First-principles data

MoSi2-type Ti2Zn (I4/mmm), (110) surface, 6.4 Å film by MACE-MPA-0 (machine-learned potential) => surface energy 1.59 J/m2
TiGeSi (Fdd2), (010) surface, 8.6 Å film by PET-OMat-S (machine-learned potential) => surface energy 1.50 J/m2
In3PAsSb (Imm2), (100) surface, 6.6 Å film by SevenNet-0 (machine-learned potential) => surface energy 0.38 J/m2
Cd3Se2S (Cmc2_1), (010) surface, 3.7-Å-thick slab by MACE-MPA-0 (machine-learned potential) => surface energy 0.20 J/m2
TiAuAg2 (P4/mmm), (110) surface, 4.8 Å film by GGA-PBE (remark: doubtful: it includes the strain energy of another functional's geometry) => surface energy 1.03 J/m2
Ga5AsSb4 (Imm2), (100) surface, 4.3 Å film by GGA-PBE => surface energy 0.37 J/m2
TiNbGe2 (Cmmm), (100) surface, 7.2-Å-thick slab by LDA (remark: doubtful: it includes the strain energy of another functional's geometry) => surface energy 2.09 J/m2
ScAu3 (P63/mmc), (0001) surface, 7.2 Å film by PET-OMat-S (machine-learned potential) => surface energy 0.98 J/m2
hexagonal La2O3 (P-3m1), (0001) surface, 6.2 Å film by GGA-PBE => surface energy 0.63 J/m2
YNi2B2C (I4/mmm), (100) surface, 5.3 Å film by GGA-PBE (remark: doubtful: it includes the strain energy of another functional's geometry) => surface energy 2.16 J/m2
CoNi2Cu2 (I4/mmm), (110) surface, 5.2-Å-thick slab by EAM (force field) => surface energy 1.76 J/m2
tetragonal zirconium oxide, (101) surface, 5.9-Å-thick slab by r²SCAN+D3(BJ) => surface energy 1.41 J/m2; vs lab value: ZrO2 (tetragonal, P42/nmc): mean surface energy 0.9 J/m² (powder, nanostructure, surface enthalpy, nanocrystalline, area from XRD crystallite size, oxide melt solution calorimetry)
Ni2Si (Pnma), (100) surface, 10.0 Å film by r²SCAN (remark: doubtful: it includes the strain energy of another functional's geometry) => surface energy 1.95 J/m2
WMoGeSi3 (P4mm), (110) surface, 4.6-Å-thick slab by MACE-MPA-0 (machine-learned potential) => surface energy 1.74 J/m2
BaBiO2Br (I4mm), (100) surface, 4.1 Å film by GGA-PBE (remark: doubtful: it includes the strain energy of another functional's geometry) => surface energy 0.32 J/m2
Ti2N2O (Cmc21), (110) surface, 15.4 Å film by SevenNet-0 (machine-learned potential) => surface energy 0.91 J/m2
SiO2 (P21), (100) surface, 13.1 Å film by RPBE (remark: doubtful: it includes the strain energy of another functional's geometry) => surface energy 1.74 J/m2; vs lab value: SiO2 (phase not stated): mean surface energy 0.287 J/m² (surface free energy in vacuo)
zinc-blende indium(III) antimonide, (110) surface, 4.6-Å-thick slab by PET-OMAD-S (machine-learned potential) => surface energy 0.38 J/m2
PbSnSeTe (R3m), (11-20) surface, 4.5-Å-thick slab by PET-MAD-S 1.6 (machine-learned potential) => surface energy 0.19 J/m2
stannic oxide (P3_221), (0001) surface, 10.4-Å-thick slab by LAK (remark: doubtful: it includes the strain energy of another functional's geometry) => surface energy 0.90 J/m2
byströmite (magnesium antimonate), (100) surface, 9.4-Å-thick slab by GGA-PBEsol => surface energy 1.30 J/m2
rock-salt calcium telluride, (110) surface, 4.5-Å-thick slab by GGA-PBEsol => surface energy 0.57 J/m2
Cd2SSe (R3m), (11-20) surface, 6.3-Å-thick slab by GGA-PBE (remark: doubtful: it includes the strain energy of another functional's geometry) => surface energy 0.32 J/m2
VCr2O6 (P4_2/mnm), (001) surface, 4.3-Å-thick slab by GGA-PBEsol => surface energy 2.04 J/m2